Simulation summary

| Compound | Space group | Functional | Remark | Result |
|---|---|---|---|---|
| CaTaN₂ | P6₃/mmc, hexagonal | r2SCAN+rVV10 | the magnetic order is undecided | largest atomic moment 0.21 μB; magnetisation 0.14 T; size of the spin polarisation at Fermi level 32 %; lead of parallel spins over the best other order 2 meV per magnetic atom |
| Tb₃Fe₂N₅ | Immm, orthorhombic | DFT-r2SCAN | 4f moments left out | largest atomic moment 2.23 μB; magnetisation 0.00 T; lead of parallel spins over the best other order -179 meV per magnetic atom |